Simulation summary

crystal	symmetry	functional	enthalpy of mixing ΔH_mix from the P3̄m1 end members Fr₃HCl₂ and Fr₃HBr₂ [meV per atom]
Fr₆H₂BrCl₃	Cm, No. 8	PBE0+SOC	1.290